| formula | symmetry | observed | method | remark | E$_f$ [eV/atom] |
|---|---|---|---|---|---|
| Nb2O5 | P2/m | formation enthalpy = -454 kcal/mol (high-temperature form, 298 K) | DFT-PBE | doubtful: it includes the strain energy of another functional's geometry | -2.69 |